Fe8Nb3Pt (space group R3m, #160) was studied in r2SCAN, where its magnetic moment at the Pt site equals 0.22 μ_B. MnCo7 (space group Fm-3m) was studied in r2SCAN, where its magnetic moment at the Mn site equals 3.31 μ_B. Within r²SCAN+U, Na3MnF6 (space group P21/c) is found to have a magnetic moment at the Mn site of 3.29 μ_B. Within r²SCAN+U, CrO5Ta (space group Pnma, #62) is found to have a magnetic moment at the Cr site of 0.79 μ_B. Within r²SCAN+rVV10, CuLa4Te3 (space group P2/c, #13) is found to have a magnetic moment at the Cu site of 0.05 μ_B. ScSe (space group P-6m2, #187) was studied in r2SCAN, where its magnetic moment at the Sc site equals 0.46 μ_B. Within r²SCAN+U, AlF6FeK (space group C2/c, #15) is found to have a magnetic moment at the Fe site of 3.50 μ_B. Ga3MnY2 (space group P63/mmc, #194) was studied in r2SCAN, where its magnetic moment at the Y site equals -0.06 μ_B, its magnetic moment at the Mn site equals 3.73 μ_B and its magnetic moment at the Ga site equals -0.04 μ_B. Within r²SCAN+U, Ba2NiO6Ta (space group Fm-3m, #225) is found to have a magnetic moment at the Ni site of 1.41 μ_B and a magnetic moment at the O site of -0.08 μ_B. Within r2SCAN, matlockite-type BrEuF is found to have a magnetic moment at the Eu site of 6.78 μ_B. Y4Pd (space group I-42d) was studied in r2SCAN, where its magnetic moment at the Y site equals 0.14 μ_B and its magnetic moment at the Pd site equals 0.04 μ_B. Within r²SCAN+U+rVV10, Cl2NNi (space group C2/m, #12) is found to have a magnetic moment at the Ni site of 1.67 μ_B. Within r²SCAN+U+rVV10, Cl8CoFe2Rb (space group P-1, #2) is found to have a magnetic moment at the Co site of -2.63 μ_B and a magnetic moment at the Fe site of 3.70 μ_B. Fe7Mn2 (space group P-3m1, #164) was studied in r2SCAN, where its magnetic moment at the Mn site equals 3.51 μ_B. Ba4Ir2O10Ru (space group Cmc21, #36) was studied in r2SCAN, where its magnetic moment at the Ru site equals 1.12 μ_B. Within r2SCAN, Mg2CoIn (space group Cmcm) is found to have a magnetic moment at the Mg site of -0.03 μ_B and a magnetic moment at the Co site of 1.59 μ_B. fergusonite NbO4Yb was studied in r2SCAN, where its magnetic moment at the Yb site equals 0.94 μ_B. Within r2SCAN, CoGa2NiRh4 (space group P4/mmm, #123) is found to have a magnetic moment at the Co site of 2.08 μ_B, a magnetic moment at the Ni site of 1.17 μ_B and a magnetic moment at the Rh site of 0.52 μ_B. C7H7Cl2CuN7 (space group P-1, #2) was studied in r²SCAN+rVV10, where its magnetic moment at the Cu site equals 0.60 μ_B. Within r2SCAN, Co4Sb2Sc (space group P42/mnm, #136) is found to have a magnetic moment at the Co site of 1.65 μ_B. Within r2SCAN, GaPtRh (space group Pnma, #62) is found to have a magnetic moment at the Rh site of 0.26 μ_B and a magnetic moment at the Pt site of 0.09 μ_B. MnFe2Ni (space group I4/mmm) was studied in r2SCAN, where its magnetic moment at the Mn site equals -3.44 μ_B, its magnetic moment at the Fe site equals 2.72 μ_B and its magnetic moment at the Ni site equals 0.35 μ_B. AgBr5Pu (space group C2/c, #15) was studied in r²SCAN+rVV10, where its magnetic moment at the Pu site equals 4.09 μ_B. Within r2SCAN, Nb6RhSb (space group Pm-3, #200) is found to have a magnetic moment at the Nb site of 0.07 μ_B and a magnetic moment at the Rh site of 0.20 μ_B.